First-principles data

formula	space group	system	theory	remark	result
beta-diplatinum silicide	-	under +1.12% shear between [0001] and [1-100]	DFT-r2SCAN	-	density of states within about 0.2 eV of the Fermi energy 0.199 states/eV per atom; strain energy 0.545 meV atom⁻¹; shear stress 1.067 GPa
Rb2Al2PbSn	P4mm	on the lattice of Rb2In2PbSn	DFT-r2SCAN	doubtful	density of states within about 0.2 eV of the Fermi energy 0.305 states/eV per atom
TiAl2	Pmmn, orthorhombic	biaxial ε∥ = -0.75%, (001) plane	DFT-r2SCAN	-	density of states within about 0.2 eV of the Fermi energy 0.644 states/eV per atom; strain energy 1.280 meV atom⁻¹; average in-plane normal stress (+ tensile, − compressive) -1.508 GPa
Pd6AuCu	P4/mmm, tetragonal	uniaxially strained by -2.4% along [001]	DFT-HSE06	doubtful	density of states within about 0.2 eV of the Fermi energy 0.753 states/eV per atom
RuIrNi2Al4	Pmm2, orthorhombic	biaxial ε∥ = +2.25%, (001) plane	DFT (LDA)	doubtful: the k-mesh, or the interpolation on it, may be too coarse	density of states within about 0.2 eV of the Fermi energy 0.437 states/eV per atom
HgAsP	C2	-	DFT-PBEsol	doubtful	density of states within about 0.2 eV of the Fermi energy 0.319 states/eV per atom
WGaBr6	F-43m, cubic	-	r²SCAN+SOC	-	density of states within about 0.2 eV of the Fermi energy 0.869 states/eV per atom
Ca2Au2Ga3Al	Cm, monoclinic	uniaxially strained by +1.2% along [100]	DFT-r2SCAN	-	density of states within about 0.2 eV of the Fermi energy 0.279 states/eV per atom; strain energy 0.883 meV atom⁻¹; uniaxial stress (tension positive) 1.415 GPa
A15 V3Pt	Pm-3n, cubic	at a pressure of 4.5 GPa	DFT-PBEsol	-	density of states within about 0.2 eV of the Fermi energy 1.393 states/eV per atom
elemental silicon	Pm-3m, cubic	-	WC	-	density of states within about 0.2 eV of the Fermi energy 0.424 states/eV per atom
CeRuBiO	P4/nmm, tetragonal	-	DFT-r2SCAN	doubtful: the cell isn't fully relaxed	density of states within about 0.2 eV of the Fermi energy 0.488 states/eV per atom; spin polarization P close to the Fermi level 26.70 %; maximum site-projected spin moment 0.878 μB
FePtSi	P63/mmc, hexagonal	fixed FeNiSi cell	DFT-r2SCAN	-	density of states within about 0.2 eV of the Fermi energy 0.566 states/eV per atom; spin polarization P close to the Fermi level -58.36 %; maximum site-projected spin moment 2.485 μB